* MnZrS$_2$ in P6$_3$/mmc: r²SCAN enthalpy of formation -1.45 eV atom⁻¹
* ScBeGa in P6$_3$/mmc: r²SCAN enthalpy of formation -0.48 eV atom⁻¹
* B1 NaF: r²SCAN enthalpy of formation -2.95 eV atom⁻¹ [measured: formation enthalpy = -136 kcal/mol (NaCl type, 298 K)]
* TlCu$_2$VS$_4$ in Ama2: r²SCAN+rVV10 enthalpy of formation -0.71 eV atom⁻¹
* Mn$_3$AlC in Pm-3m, nonmagnetic calculation: r²SCAN enthalpy of formation 0.17 eV atom⁻¹
* Ca$_3$LuGeSi$_5$ in Amm2: PBE enthalpy of formation -0.48 eV atom⁻¹
* GdBiO$_4$ in I4$_1$/a: r²SCAN+rVV10 enthalpy of formation -2.22 eV atom⁻¹
* Mn$_3$IrC in Pm-3m: r²SCAN enthalpy of formation -0.16 eV atom⁻¹
* ScHfAsTe in R3m: r²SCAN enthalpy of formation -1.24 eV atom⁻¹
* Rb$_2$AgRuBr$_6$ in P-3m1: r²SCAN enthalpy of formation -1.07 eV atom⁻¹
* Na$_3$NiO$_4$ in Pmn2$_1$: r²SCAN enthalpy of formation -1.18 eV atom⁻¹
* LiBF$_4$ in R3: r²SCAN enthalpy of formation -3.15 eV atom⁻¹ [measured: LiBF4 (orthorhombic): formation enthalpy = -1876 kJ/mol (298.15 K)]
* PH$_4$Br in P4/nmm: r²SCAN+D4 enthalpy of formation -0.22 eV atom⁻¹ [measured: formation enthalpy = -127.6 kJ/mol (298 K)]
* Mn$_2$Os in Pnma: r²SCAN enthalpy of formation -0.04 eV atom⁻¹
* MgMnTeO$_6$ in P312: r²SCAN+U enthalpy of formation -1.88 eV atom⁻¹
* TaCo$_3$Si$_2$ in P6/mmm: PBE enthalpy of formation -0.43 eV atom⁻¹
* SrNiP in P6$_3$/mmc, nonmagnetic calculation: r²SCAN enthalpy of formation -0.95 eV atom⁻¹
* K$_3$Au$_2$ in P-3m1: PBE enthalpy of formation -0.24 eV atom⁻¹
* Li2Ni3PdGe2 in R3m: r²SCAN enthalpy of formation -0.37 eV atom⁻¹
* MnPd$_2$F$_6$ in Cmmm: r²SCAN+U enthalpy of formation -1.93 eV atom⁻¹
* RbInS2 in I-42d: r²SCAN+rVV10 enthalpy of formation -1.13 eV atom⁻¹
* K$_2$GeBr$_6$ in Fm-3m: rev-vdW-DF2 enthalpy of formation -1.08 eV atom⁻¹
* I-Cu$_2$WSe$_4$: optB86b-vdW enthalpy of formation -0.28 eV atom⁻¹
* Cs$_3$InH$_6$ in I4/m: r²SCAN enthalpy of formation -0.17 eV atom⁻¹
* Lu$_3$GaO$_6$ in R3: HSE06 enthalpy of formation -3.15 eV atom⁻¹
* Rb$_2$CuInBr$_6$ in R3: HSEsol enthalpy of formation -1.25 eV atom⁻¹
* Bi2O2(SeO3) in Cc: r²SCAN enthalpy of formation -1.17 eV atom⁻¹ [measured: Bi2O2(SeO3) (Aem2): formation enthalpy = -902.5 kJ/mol (polycrystal, 298.15 K, solution calorimetry)]
* CoSbO4 in Cmm2: r²SCAN+U enthalpy of formation -1.43 eV atom⁻¹
* Yb$_3$Tl in Pm-3m: r²SCAN enthalpy of formation -0.28 eV atom⁻¹
* KZnSb in P-6m2: HSEsol enthalpy of formation -0.46 eV atom⁻¹
* InP in P4$_2$/mnm: r²SCAN+rVV10 enthalpy of formation -0.27 eV atom⁻¹ [measured: InP (F-43m): formation enthalpy = -88.7 kJ/mol, or -0.46 eV/atom (298 K)]
* Li3TlHg2Te4 in R3m: r²SCAN enthalpy of formation -0.67 eV atom⁻¹